DFT results

HSE gives a (100) slab of Ag₈In₃ (C2/m) (thickness t = 4.5 Å) (remark: doubtful: it includes the strain energy of another functional's geometry) a surface energy of 0.9 J/m2.
optB88-vdW predicts that a (101) slab of BaPbCl₄ (P4/mmm) (thickness t = 8.2 Å) has a surface energy of 0.3 J/m2.
SevenNet-l3i5 (machine-learned potential) gives a (112̄0) slab of BaPtTe (P6₃/mmc) (thickness t = 9.2 Å) a surface energy of 0.4 J/m2.
r²SCAN gives a (010) slab of LaNiGe₂ (Pnma) (thickness t = 10.5 Å) a surface energy of 1.1 J/m2.
r²SCAN gives the (110) surface of MgW4Ir5 (P4/mmm) (7.9 Å film) a surface energy of 3.3 J/m2.
PET-OMat-S (machine-learned potential) predicts that a (100) slab of BaAu₄As₂ (C2/m) (thickness t = 4.0 Å) has a surface energy of 0.5 J/m2.
r²SCAN predicts that a (100) slab of LaAg₂Sn₂ (I4/mmm) (thickness t = 9.0 Å) has a surface energy of 1.1 J/m2.
GGA-PBEsol gives a (100) slab of lead diselenide (I4/mcm) (thickness t = 12.8 Å) a surface energy of 0.4 J/m2.
PET-OMat-S (machine-learned potential) gives a (111) slab of Mg₂Rh₆C (Fm3̄m) (thickness t = 13.6 Å) a surface energy of 1.7 J/m2.
GGA-PBEsol predicts that the (110) surface of InTeS (P21/c) (8.4 Å film) has a surface energy of 0.3 J/m2.
LDA gives a (110) slab of ordered CoGa₀.₇₅Al₀.₂₅ (P4/mmm) (thickness t = 8.0 Å) (remark: doubtful: it includes the strain energy of another functional's geometry) a surface energy of 2.2 J/m2.
HSE predicts that the (11-20) surface of LiBaP (P63/mmc) (6.7 Å film) has a surface energy of 0.8 J/m2.
GGA-PBEsol predicts that a (101̄0) slab of Hf₆PdGa₂ (P6̄2m) (thickness t = 20.2 Å) has a surface energy of 2.1 J/m2.
GGA-PBEsol gives a (001) slab of Au₄Cu (I4/mmm) (thickness t = 9.7 Å) a surface energy of 1.2 J/m2. When Cu0.2Au0.8 (alloy) is measured, the mean surface energy is 1.14 J/m² (1123 K).
GGA-PBEsol predicts that a (010) slab of Ba₂Se₃ (P1̄) (thickness t = 9.8 Å) has a surface energy of 0.5 J/m2.
HSE predicts that a (001) slab of Ti₃Zn₂N (P4₁32) (thickness t = 8.4 Å) (remark: doubtful: it includes the strain energy of another functional's geometry) has a surface energy of 2.2 J/m2.
r2SCAN+rVV10 gives a (110) slab of ordered Cd₀.₇₅Zn₀.₂₅Te (Pmc2₁) (thickness t = 8.6 Å) a surface energy of 0.5 J/m2.
r²SCAN gives a (010) slab of TiNbNi (Ima2) (thickness t = 6.1 Å) a surface energy of 2.4 J/m2.
LDA gives a (100) slab of Cu₂Ru₃O₈ (C2/m) (thickness t = 14.1 Å) (remark: doubtful: it includes the strain energy of another functional's geometry) a surface energy of 0.6 J/m2.
MACE-MPA-0 (machine-learned potential) predicts that a (311) slab of fluorite neptunium(IV) oxide (thickness t = 8.0 Å) has a surface energy of 1.6 J/m2.
GGA-PBEsol predicts that a (100) slab of PtAgCu₂ (I4/mmm) (thickness t = 4.0 Å) has a surface energy of 1.6 J/m2.
PET-OMat-S (machine-learned potential) gives the (100) surface of MnPdP (P4/nmm) (7.3 Å film) a surface energy of 1.3 J/m2.
r2SCAN+SOC predicts that a (101) slab of RhAu₄ (I4/m) (thickness t = 10.2 Å) (remark: doubtful: it includes the strain energy of another functional's geometry) has a surface energy of 1.4 J/m2.
TM gives the (10-10) surface of Ti3Ru2Sn3 (P-62m) (6.3 Å film) (remark: doubtful: it includes the strain energy of another functional's geometry) a surface energy of 2.2 J/m2.